NbFeNiGa(100) surface in I4̄m2, t_film = 3.8 Å by r2SCAN+rVV10 => WF 4.08 eV
Ag₄Hg₂Sn₂SeS₇ in P1 by MS-PBEl (remark: doubtful: it includes the strain energy of another functional's geometry) => mixing energy relative to Ag₂HgSnSe₄ and Ag₂HgSnS₄ in the Pmn21 structure -0.437 meV per atom